SevenNet-0 (machine-learned potential) gives K5NCl2 (P4/mmm, #123) (remark: without LO-TO splitting) a highest Γ-point phonon frequency of 164 cm⁻¹.
GGA-PBEsol predicts that hcp Al (under biaxial strain of +1% in the (0001) plane) (remark: without LO-TO splitting) has a highest Γ-point phonon frequency of 312 cm⁻¹.
PET-OMat-S (machine-learned potential) predicts that Mn3Fe3Sn2N2 (P-4m2, #115) (remark: without LO-TO splitting) has a highest Γ-point phonon frequency of 543 cm⁻¹.
Tersoff (force field) gives ordered Ge0.125Si0.875 (Cmm2, #35) (at a pressure of 3 GPa) (remark: without LO-TO splitting) a highest Γ-point phonon frequency of 596 cm⁻¹.